Computed values

compound	space group	functional	calculated direct gap Eg^dir [eV]
BaMg2Te3	Cc	DFT-r2SCAN	2.50